DFT results

Task: estimate the DFT-r2SCAN result for HfZrSi2O8 (#119).
Answer: harmonic mean of the directional hole effective masses 2.362 m_e

Q: What does DFT-PBEsol give for B6N5P (R3) (-1.2% biaxial strain in the (0001) plane)?
A: The harmonic mean of the directional hole effective masses is 0.774 m_e, the E(ε) − E(0) is 5.722 meV/atom and the average of the two in-plane principal stresses (tension taken as positive) is -11.09 GPa.

Task: estimate the GLLB-SC result for BiAlO3 (#155).
Answer: harmonic mean of the directional hole effective masses 1.107 m_e

Q: What does r²SCAN+D3(BJ) give for W2SSe2Te (#8)?
A: The harmonic mean of the directional hole effective masses is 0.899 m_e.

Task: estimate the LAK result for K2SnGeCl6 (#6) (-1.5% biaxial strain in the (100) plane) (remark: doubtful).
Answer: harmonic mean of the directional hole effective masses 1.121 m_e

Q: What does PBE+D3(BJ) give for BAlN2 (#115) (-1% biaxial strain in the (001) plane) (remark: doubtful)?
A: The harmonic mean of the directional hole effective masses is 0.725 m_e.

Task: estimate the DFT-PBEsol result for MgZnSn2O6 (#146).
Answer: harmonic mean of the directional hole effective masses 2.028 m_e, isotropic shear modulus μ (Hill approximation) 63.51 GPa, isotropic Young's modulus in the Voigt–Reuss–Hill (VRH) scheme 167.7 GPa, elastic constant C11 289.2 GPa and elastic constant C12 135.8 GPa

Task: estimate the DFT (LDA) result for ordered GeS0.5Se0.5 (#31) (-0.5% biaxial strain in the (010) plane).
Answer: harmonic mean of the directional hole effective masses 0.281 m_e

Q: What does mBJ give for RbSO2F (P21/m) (remark: doubtful)?
A: The harmonic mean of the directional hole effective masses is 6.438 m_e.

Task: estimate the DFT (LDA) result for HfSi3O8 (#3) (+1.5% biaxial strain in the (001) plane) (remark: doubtful).
Answer: harmonic mean of the directional hole effective masses 2.277 m_e

Q: What does DFT-PBEsol give for HgZn2S3 (#156) (-0.5% biaxial strain in the (0001) plane)?
A: The harmonic mean of the directional hole effective masses is 0.291 m_e, the E(ε) − E(0) is 0.474 meV/atom and the average of the two in-plane principal stresses (tension taken as positive) is -0.593 GPa.

Task: estimate the DFT-PBEsol result for Mg4Zr2SiGeN8 (#1) (remark: doubtful).
Answer: harmonic mean of the directional hole effective masses 2.485 m_e